First-principles data

Compound	Symmetry	Theory	Atomic volume [Å^3/atom]
Mg4GeSe2S3	Cm	DFT-PBEsol	19.0